{"compound": "TiNb2B4", "space_group": "Immm", "method": "GGA-PBEsol", "D_calc [g/cm³]": 6.55, "energy above the lowest-energy combination of other phases [meV atom⁻¹]": 17, "electronic density of states at the Fermi level N(E_F) [per eV per atom]": 0.19}
{"compound": "rhombohedral lead metaniobate", "space_group": "R3m", "method": "r²SCAN", "D_calc [g/cm³]": 6.55, "energy above the lowest-energy combination of other phases [meV atom⁻¹]": 7, "cohesive energy (E_coh) [eV atom⁻¹]": 6.24, "measured": "density = 6.48 g/cm³ (changbaiite)"}